HSE predicts that C₁₂H₆N₄ [P2₁/c] has a calculated VBM–CBM gap of 4.1 eV.